SiO2/Si(001) stack, Si atom (bonded to 1 H at 1.61 Å and 3 Si at 2.33 to 2.38 Å; bonded to the added H; 2.2 Å into the Si from the interface) at B on Si's site with added H (charge 0; 3.5 Å into the Si from the interface) in a stack | hybrid DFT (HSE06) (remark: one small model of the interface) | ground-state intrinsic atomic orbital (IAO) charge on the silicon atom: 0.17 e
nitrogen-containing SiO2 on the ±(0001) surfaces of 4H-SiC, Si atom (bonded to 2 O at 1.65 to 1.69 Å, 1 N at 1.76 Å and 1 C at 1.90 Å; 1.9 Å from the defect's centre; 2.1 Å into the amorphous SiO2 from the interface at the Si face (0001) of 4H-SiC) at an O vacancy (charge +1; spin moment 1 μB; 2.0 Å into the amorphous SiO2 from the interface at the Si face (0001) of 4H-SiC) in a stack | hybrid DFT (HSE06) (remark: one small model of the interface; atoms move off their sites; the carrier is trapped on other atoms nearby) | ground-state intrinsic atomic orbital (IAO) charge on the silicon atom: 1.56 e
HfO2/SiO2/Si0.75Ge0.25(001) (channel strained to Si), Si atom (bonded to 3 O at 1.59 to 1.90 Å and 1 Si at 2.35 Å; bonded to the added O; at the Si0.75Ge0.25/SiO2 interface at the channel's upper face) at a Si dangling bond (backed by one Ge, one O and one Si) with added O (charge +1; 0.2 Å into the Si0.75Ge0.25 from the Si0.75Ge0.25/SiO2 interface at the channel's upper face) in a stack | hybrid DFT (HSE06) (remark: one small model of the interface; the alloy is an ordered stand-in; the defect has rebonded away from its first site) | ground-state intrinsic atomic orbital (IAO) charge on the silicon atom: 1.36 e